Computed values

1. Ti2Ru3RhAl2 (P4/mmm), +2% biaxial strain in the (001) plane: r2SCAN strain component in the direction normal to (001) -1.168 %
2. Ga4Se3S (P3m1), -3.6% biaxial strain in the (0001) plane: LDA calculated direct band gap 1.799 eV
3. Hf₃SSe₅ (P3m1): PBE+D3(BJ) minimum optical phonon frequency ω_min at the Γ point (imaginary modes negative) 20.24 cm^-1
4. RuAuAg₂ (Pmm2): PBE volume 17 Å^3/atom